YbI₂ (ytterbium(II) iodide) (Pnnm), sheared by +3.6% between the [001] and [100] axes by EV93 => energy at which optical absorption first reaches 10 per micrometre 5.044 eV, reflectance (589 nm) 11.30 %, index of refraction at 589 nm 2.013, optical extinction coefficient at a wavelength of 589 nm 0.000, index of refraction at 193 nm 2.393, optical extinction coefficient at a wavelength of 193 nm 1.603
ZnHgSi₂O₆ (P3m1) by B3LYP => energy at which optical absorption first reaches 10 per micrometre 3.882 eV, reflectance (589 nm) 12.70 %, index of refraction at 589 nm 2.080, optical extinction coefficient at a wavelength of 589 nm 0.210, index of refraction at 193 nm 2.092, optical extinction coefficient at a wavelength of 193 nm 0.591
AlGaIn₂N₄ (Amm2), -0.5% uniaxial deformation along [100] by r²SCAN => energy at which optical absorption first reaches 10 per micrometre 2.824 eV, reflectance (589 nm) 19.44 %, index of refraction at 589 nm 2.539, optical extinction coefficient at a wavelength of 589 nm 0.287, index of refraction at 193 nm 2.413, optical extinction coefficient at a wavelength of 193 nm 1.212
MgIn2SnO6 (P-3m1), on the lattice of MgGa2SnO6 by evGW0@r2SCAN => energy at which optical absorption first reaches 10 per micrometre 4.161 eV, reflectance (589 nm) 10.83 %, index of refraction at 589 nm 1.981, optical extinction coefficient at a wavelength of 589 nm 0.000, index of refraction at 193 nm 1.969, optical extinction coefficient at a wavelength of 193 nm 0.457
SiCl₃ (R3̄), at 0.5 GPa by HSE06+D3 => energy at which optical absorption first reaches 10 per micrometre 6.514 eV, reflectance (589 nm) 6.453 %, index of refraction at 589 nm 1.681, optical extinction coefficient at a wavelength of 589 nm 0.000, index of refraction at 193 nm 2.241, optical extinction coefficient at a wavelength of 193 nm 0.037
ZrAl₂BaO₆ (R3̄) by HSE => energy at which optical absorption first reaches 10 per micrometre 6.478 eV, reflectance (589 nm) 7.674 %, index of refraction at 589 nm 1.766, optical extinction coefficient at a wavelength of 589 nm 0.000, index of refraction at 193 nm 2.231, optical extinction coefficient at a wavelength of 193 nm 0.125
Zn₃Se₂Te (I4̄m2), +1% uniaxial deformation along [100] by HSE => energy at which optical absorption first reaches 10 per micrometre 3.523 eV, reflectance (589 nm) 21.14 %, index of refraction at 589 nm 2.702, optical extinction coefficient at a wavelength of 589 nm 0.018, index of refraction at 193 nm 2.496, optical extinction coefficient at a wavelength of 193 nm 2.503
4H-tin(IV) sulfide, +1% uniaxial deformation along [112̄0] by DFT-LDA => energy at which optical absorption first reaches 10 per micrometre 2.391 eV, reflectance (589 nm) 29.98 %, index of refraction at 589 nm 3.380, optical extinction coefficient at a wavelength of 589 nm 0.353, index of refraction at 193 nm 2.302, optical extinction coefficient at a wavelength of 193 nm 2.570; vs expt.: unstrained SnS2 (CdI2 type, P-3m1): refractive index = 2.72 (single crystal, at 2100 nm, in the basal plane, 300 K, reflectivity)